First-principles data

- α-CF4 [C2/c]: r2SCAN0 calculated smallest valence-to-conduction band gap at the same k-point 13.25 eV